{"compound": "bare Ta(110) surface", "system": "ordered monolayer of the carboxylic acid C12H24O2 (R-COOH → RCOO* + ½ H2, R = undecyl), 3.72 molecules/nm², 2 per cell", "method": "optB88-vdW on rev-vdW-DF2 geometries", "remark": "not checked against measurements; a carboxylate has bent over, and binds through its carbon too", "energy change per molecule on reaction of the gas with the uncoated surface (negative if energy is released) [eV]": -4.72}
{"compound": "bare Ir(111)", "system": "ordered monolayer of the thiol C11H24S (R-SH → RS* + ½ H2, R = undecyl), 5.24 molecules per nm², 1 per cell", "method": "r2SCAN+rVV10 on rev-vdW-DF2 geometries", "remark": "not checked against measurements; a thicker slab probably binds a little more strongly", "energy change per molecule on reaction of the gas with the uncoated surface (negative if energy is released) [eV]": -2.55}
{"compound": "clean NiAl(110) surface", "system": "ordered monolayer of the thiol C4H10S (R-SH → RS* + ½ H2, R = butyl), 4.33 molecules/nm², 1 per cell", "method": "rev-vdW-DF2", "remark": "not checked against measurements", "energy change per molecule on reaction of the gas with the uncoated surface (negative if energy is released) [eV]": -1.43, "areal reaction energy ΔE/A (uncoated surface and gas as reference, ΔE < 0 favorable) [eV/nm²]": -6.2, "work function of the bare surface [eV]": 4.96}
{"compound": "Ta-terminated (0001) face of θ-TaN", "system": "ordered monolayer of the carboxylic acid C11H5F17O2 (R-COOH → RCOO* + ½ H2, R = 1H,1H,2H,2H-perfluorodecyl), 3.36 molecules/nm², 1 per cell", "method": "rev-vdW-DF2", "remark": "not checked against measurements; the uncoated surface has a lower, rebuilt form; a carboxylate has bent over, and binds through its carbon too", "energy change per molecule on reaction of the gas with the uncoated surface (negative if energy is released) [eV]": -4.12, "areal reaction energy ΔE/A (uncoated surface and gas as reference, ΔE < 0 favorable) [eV/nm²]": -13.8}
{"compound": "bare Ni(111) surface", "system": "ordered monolayer of the carboxylic acid C5H10O2 (R-COOH → RCOO* + ½ H2, R = butyl), 5.5 molecules/nm², 2 per cell", "method": "optB88-vdW on rev-vdW-DF2 geometries", "remark": "not checked against measurements", "energy change per molecule on reaction of the gas with the uncoated surface (negative if energy is released) [eV]": -1.32}
{"compound": "bare Pt(111) surface", "system": "ordered monolayer of the phosphonic acid C18H39O3P (R-PO(OH)2 → RPO3* + H2, R = octadecyl), 3.75 molecules/nm², 1 per cell", "method": "r2SCAN+rVV10 on rev-vdW-DF2 geometries", "remark": "not checked against measurements", "energy change per molecule on reaction of the gas with the uncoated surface (negative if energy is released) [eV]": -1.46, "work function of the bare surface [eV]": 5.84}
{"compound": "bare Mo(110) surface", "system": "ordered monolayer of the carboxylic acid C12H22O2 (R-COOH → RCOO* + ½ H2, R = undec-10-enyl), 4.77 molecules/nm², 1 per cell", "method": "r2SCAN+rVV10 on rev-vdW-DF2 geometries", "remark": "not checked against measurements; a carboxylate has bent over, and binds through its carbon too", "energy change per molecule on reaction of the gas with the uncoated surface (negative if energy is released) [eV]": -3.30}
{"compound": "bare Rh(111)", "system": "ordered monolayer of the thiol C11H22S (R-SH → RS* + ½ H2, R = undec-10-enyl), 4.6 molecules per nm², 2 per cell", "method": "rev-vdW-DF2", "remark": "not checked against measurements", "energy change per molecule on reaction of the gas with the uncoated surface (negative if energy is released) [eV]": -2.78, "areal reaction energy ΔE/A (uncoated surface and gas as reference, ΔE < 0 favorable) [eV/nm²]": -12.8, "work function of the bare surface [eV]": 5.46}
{"compound": "bare Au(111)", "system": "ordered monolayer of the thiol C11H24OS (R-SH → RS* + ½ H2, R = 11-hydroxyundecyl), 5.49 molecules per nm², 2 per cell", "method": "BEEF-vdW on rev-vdW-DF2 geometries", "remark": "not checked against measurements; without the metal adatoms that real thiolates bind; without the herringbone reconstruction", "energy change per molecule on reaction of the gas with the uncoated surface (negative if energy is released) [eV]": -0.61}